## ordered Zr0.5Ti0.5Pd, (110)-oriented film, film thickness ~13 Å, plane indexed on the ordered lattice, Ni replacing the outermost Pd atoms
HISS results
density of states within about 0.2 eV of the Fermi level: 0.631 states/eV per atom

## Rh2Ni3 [R-3m], (10-11) surface, 6.7 Å film
HSE06 results
density of states within about 0.2 eV of the Fermi level: 0.392 states/eV per atom
spin polarisation near the Fermi level: -22.81 %
largest spin moment on one atom: 1.263 μB

## MoNi2Zn [P4/mmm, #123], (110) facet, 7.4 Å thick film
r2SCAN+rVV10 results
density of states within about 0.2 eV of the Fermi level: 0.657 states/eV per atom

## V2CS2 [P-3m1, #164], nanosheet, 2-layer stack
rMS-RPBEl results
density of states within about 0.2 eV of the Fermi level: 0.324 states/eV per atom

## W4Rh5Zn [P4/mmm], (101) surface, 5.4 Å film
r2SCAN results
density of states within about 0.2 eV of the Fermi level: 0.887 states/eV per atom

## RhCu3Ga3 [P6_3/m, #176], (0001) facet, 8.2 Å thick film
PBEsol results
density of states within about 0.2 eV of the Fermi level: 0.360 states/eV per atom

## Ni2SnSb, (010)-oriented film, slab thickness of about 10 Å, surface indexed in the ordered cell
r2SCAN results
density of states within about 0.2 eV of the Fermi level: 0.558 states/eV per atom

## Nb8Pd [Fmmm], (001) surface, 6.9 Å film
PBEsol results
density of states within about 0.2 eV of the Fermi level: 1.300 states/eV per atom

## Ag4Cu, (0001)-oriented film, film thickness ~11 Å, {111}-oriented with respect to the parent cubic axes
HSE06 results
density of states within about 0.2 eV of the Fermi level: 0.240 states/eV per atom

## ordered LaGa0.8Al0.2 [P4/mmm, #123], (101) facet, 7.3 Å thick film
HSE06 results
density of states within about 0.2 eV of the Fermi level: 0.625 states/eV per atom

## YCuPb, (10-10)-oriented film, thickness t ≈ 8 Å
HSE06 results
density of states within about 0.2 eV of the Fermi level: 0.431 states/eV per atom

## NbPt8 [I4/mmm, #139]
r2SCAN results
density of states within about 0.2 eV of the Fermi level: 0.840 states/eV per atom

## WIrRh, (010)-oriented film, slab thickness of about 9 Å, surface indexed in the ordered cell
HSE06 results
density of states within about 0.2 eV of the Fermi level: 0.682 states/eV per atom

## ScHf4N4 [I4/m, #87], (001) facet, 4.5 Å thick film
HSE06 results
density of states within about 0.2 eV of the Fermi level: 0.330 states/eV per atom

## Zr2TaTe6 [C2/m, #12], nanosheet, layer count 1
r2SCAN+D3(BJ) results
density of states within about 0.2 eV of the Fermi level: 0.452 states/eV per atom

## Ni3GeSi2, (001)-oriented film, film thickness ca. 8 Å, Miller indices {101} in the underlying tetragonal lattice, Co substitution at the outermost Ni positions
HSE06 results
density of states within about 0.2 eV of the Fermi level: 0.313 states/eV per atom
spin polarisation near the Fermi level: 10.11 %
largest spin moment on one atom: 1.766 μB

## Hf2ZnC, (10-10)-oriented film, film thickness ~8 Å, plane indexed on the ordered lattice, Sn replacing the outermost Zn atoms
PBEsol results
remark: doubtful
density of states within about 0.2 eV of the Fermi level: 0.519 states/eV per atom

## Ru2O5 [C2/m, #12], (001) facet, 9.7 Å thick film
PBEsol results
density of states within about 0.2 eV of the Fermi level: 0.615 states/eV per atom

## ordered Zr0.5Ti0.5B2 [P6/mmm, #191], (11-20) facet, 4.6 Å thick film
HSE06 results
remark: doubtful
density of states within about 0.2 eV of the Fermi level: 0.283 states/eV per atom

## BaSr3Cu2 [C2/m], (110) surface, 4.2 Å film
PBEsol results
density of states within about 0.2 eV of the Fermi level: 0.817 states/eV per atom

## NbIr [Pmma, #51], (100) facet, 6.8 Å thick film
TM results
density of states within about 0.2 eV of the Fermi level: 1.187 states/eV per atom

## YTi2Rh3 [P4/mmm, #123], (101) facet, 8.8 Å thick film
r2SCAN results
density of states within about 0.2 eV of the Fermi level: 0.751 states/eV per atom

## MgLaIrGe2, (100)-oriented film, approximately 12 Å thick, with Sc on the outermost La sites
PBEsol results
density of states within about 0.2 eV of the Fermi level: 0.518 states/eV per atom

## YScAgCu, (110)-oriented film, thickness t ≈ 10 Å
HSE12 results
density of states within about 0.2 eV of the Fermi level: 0.569 states/eV per atom

## BaCu4P2 [C2/m, #12], (110) facet, 3.8 Å thick film
r2SCAN results
density of states within about 0.2 eV of the Fermi level: 0.237 states/eV per atom

## Ag9Cu [P4/m, #83], (101) facet, 10.1 Å thick film
r2SCAN+SOC results
density of states within about 0.2 eV of the Fermi level: 0.274 states/eV per atom

## SrGa2Al [Pnma, #62], (001) facet, 17.2 Å thick film
PBEsol results
density of states within about 0.2 eV of the Fermi level: 0.331 states/eV per atom

## Ca3Ag2Zn [P4/mmm, #123]
MGGAC results
density of states within about 0.2 eV of the Fermi level: 0.726 states/eV per atom

## BaCu2In [P6_3/mmc, #194]
TASK results
density of states within about 0.2 eV of the Fermi level: 0.475 states/eV per atom

## Nb3WMo2, (010)-oriented film, film thickness ca. 8 Å, Miller indices {100} in the underlying tetragonal lattice, Cu substitution at the outermost Mo positions
PBEsol results
density of states within about 0.2 eV of the Fermi level: 0.935 states/eV per atom

## ZrNbSb [Pnma, #62], (100) facet, 11.0 Å thick film
HSEsol results
density of states within about 0.2 eV of the Fermi level: 0.508 states/eV per atom

## Ti2NbMoC4 [R-3m]
PBEsol results
density of states within about 0.2 eV of the Fermi level: 0.378 states/eV per atom
shear modulus (Hill average): 204.9 GPa
Young's modulus (Hill average): 502.0 GPa
elastic constant C11: 574.2 GPa
elastic constant C12: 151.6 GPa
elastic constant C13: 189.2 GPa